Calculated properties

We ran PBEsol on N-site Si in c-BN (in the q = -1 charge state) and found that its separation between the silicon atom and each of its 4 nearest boron atoms is 1.79 angstrom and its Si–B stretching force constant for the 4 nearest B neighbors is 26.6 eV/Å².